First-principles data

According to GGA-PBEsol, the (11-20) face of rhombohedral Si9C (R3m, rhombohedral) (thickness t = 5.5 Å) has an average nearest-neighbor distance of 2.207 Å, a slab thickness between the outermost nuclei of 4.581 Å and a minimum distance between any two atoms of 1.608 Å.
According to MACE-MPA-0 (machine-learned potential), the (11-20) face of trigonal YAl3N4 (P3m1, trigonal) (thickness t = 4.9 Å) has a surface energy per unit area of 1.31 J/m2.
According to vdW-DF2, the Hf_{Pt}× defect in a sheet of HfZrPtS6 (36-atom simulation cell, with respect to the elemental phases) (remark: doubtful: it includes the strain energy of another functional's geometry) has an E_form of -4.30 eV.
According to GGA-PBEsol, the H_{i}× defect in 2H-Ge (36-atom supercell) has a displacement d_max of the most displaced host atom of 0.450 Å.
According to LDA, the (001) face of monoclinic Ni3Al4 (C2/m, monoclinic) (thickness t = 13.6 Å) (remark: doubtful) has a density of electronic states g(E) within roughly 0.2 eV on either side of the Fermi level of 0.493 states/eV per atom.
At the PET-MAD-S 1.6 (machine-learned potential) level, the (001) surface of β-WB (Cmcm) (6.2 Å film) shows a surface energy per unit area of 3.53 J/m2.
At the r²SCAN level, the (100) face of tetragonal PdAu (P4/nmm, tetragonal) (thickness t = 8.6 Å) shows a density of electronic states g(E) within roughly 0.2 eV on either side of the Fermi level of 0.910 states/eV per atom.
At the GGA-PBEsol level, rhombohedral CuAgBr2 (R3m, rhombohedral) shows an average volume per atom of 25.1 Å³/atom.